First-principles data

Crystal	Case	Functional	Remark	²⁹Si a_iso [MHz]	Axial spin-dipolar term b of the ²⁹Si A-tensor (A∥ = a_iso + 2b) [MHz]
Si	vacancy–oxygen complex (V_{Si}–O_{i}), charge +1, spin 1/2, about C2v symmetry, nucleus: Si with 4 Si at 2.33 to 2.38 Å, 2.33 Å from the atom with the most spin, mean of 2 alike	DD-PBE0 on HSE06 geometries	the isotropic part lacks core polarization	6.26	0.62